Simulation summary

When a neutral V_{Si} center (site 3 of 5) in ordered Sn0.125Si0.875 in Cmm2 (24 atoms per supercell) is calculated with DFT-LDA, the theoretical gap between filled and empty levels is 0.000 eV.
When L12 TiPd3 in Pm-3m is calculated with GGA-PBEsol (remark: doubtful), the density of states within about 0.2 eV of the Fermi level is 0.324 states/eV per atom.
When ordered W0.5Mo0.5S1.75Se0.25 in Pm is calculated with DFT-LDA (remark: doubtful: it includes the strain energy of another functional's geometry), the formation energy is -1.0 eV/atom.
We ran GGA-PBEsol on the ordered Sn0.5Ge0.5Te(010) surface in Cm (8.6 Å thick film) and found that its ionization energy is 4.5 eV.
When a neutral V_{O} center (next to 1 As) in Li6SbAsO8 in P2 (32-atom supercell, elemental reference states) is calculated with GGA-PBEsol (remark: doubtful), the formation energy is 3.4 eV.
When tin ditelluride in I4_1/amd is calculated with r2SCAN meta-GGA, the density of states within about 0.4 eV of the Fermi level is 0.577 states/eV per atom.
We ran GGA-PBE on Ti3Co2PdGe3 in Amm2 and found that its net magnetic moment is 0.1 μB/atom.
We ran GFN1-xTB (tight binding) on ordered CuI0.25Br0.75 in P-43m and found that its hole mass (harmonic mean over directions) is 1.648 m_e, its shear modulus (Hill average) is 13.23 GPa, its Young's modulus (Hill average) is 36.53 GPa, its highest zone-centre vibration of the computed cell is 190.2 cm⁻¹, its energy of mixing from CuI and CuBr in the F-43m structure is 3.040 meV/atom and its Poisson's ratio (Hill average) is 0.380.
When CaPbTe2 in R-3m is calculated with GGA-PBEsol, the volume is 33 Å³/atom.
We ran GGA-PBEsol on ordered In0.5Ga0.5AuS3 in P1 and found that its formation energy is -0.3 eV/atom.
When a neutral V_{O} center (next to 2 Zr) in ordered Hf0.5Zr0.5O2 in P-4m2 (24 atoms per supercell) is calculated with B3LYP, the theoretical widest gap near the Fermi level is 3.312 eV and the theoretical gap between filled and empty levels is 2.513 eV.
When a W_{Sb} center in rosiaite-type lead metaantimonate (site fraction 1/12) is calculated with r2SCAN meta-GGA (remark: doubtful), the largest spin moment on one atom is 0.384 μB.